When Ce2Pd2In (P4/mbm, no. 127) is calculated with r²SCAN, the shortest Pd–Pd distance is 2.86 angstrom, the closest Ce–Pd contact distance is 2.90 angstrom and the closest Pd–In contact distance is 3.06 angstrom.

When C28H24N8O10Zn (P-1, no. 2) is calculated with r2SCAN+rVV10, the electron effective mass me* (11° off the b-axis) is 3.3 m_e, the effective electron mass at 9° to the [1−11] direction is 26 m_e and the effective electron mass at 18° to the [10−1] direction is 49 m_e.

When EuDyCuS3 (Pnma, no. 62) is calculated with r²SCAN (remark: 4f levels left out; 4f moments left out), the pressure derivative of the band gap is -10.9 meV/GPa, the calculated bandgap volume deformation potential αV is 0.66 eV, the calculated rate of change of the minimum vertical gap with the natural logarithm of volume is 0.65 eV, the log-log slope of magnetic moment versus volume is 0.04 and the hydrostatic bulk modulus is 60.6 GPa.

We ran r2SCAN+U on V(PO4)F (P-1, no. 2) and found that its mean atomic volume is 11.0 Å^3/atom.

When Sr2Au6ZnSn (C2/m, no. 12) is calculated with r²SCAN, the interband ε2 at 0.5 eV is 78, the interband ε2 at 0.75 eV is 51, the interband ε2 at 1 eV is 37, the interband ε2 at 1.25 eV is 31, the interband ε2 at 1.5 eV is 24 and the interband ε2 at 2 eV is 14.

When Y2BiNpO8 (Cmmm, no. 65) is calculated with r²SCAN, the average Bader volume per Y atom is 12.6 Å³, the average Bader volume per Bi atom is 16.2 Å³, the average Bader volume per Np atom is 14.3 Å³ and the average Bader volume per O atom is 15.3 Å³.

We ran r2SCAN+U on Zn2V3O8 (P1) and found that its B/G is 2.89, its longitudinal wave velocity is 6.72 km s⁻¹, its S-wave velocity VS is 3.27 km s⁻¹, its mean sound velocity vm is 3.67 km s⁻¹, its Debye temperature is 494 K and its minimum lattice thermal conductivity is 1.5 W m-1 K-1.

We ran r²SCAN on Ta2WMn (Pmma, no. 51) and found that its real part of the dielectric constant at a wavelength of 633 nm is 5.4 and its imaginary part of the dielectric function at 633 nm is 26.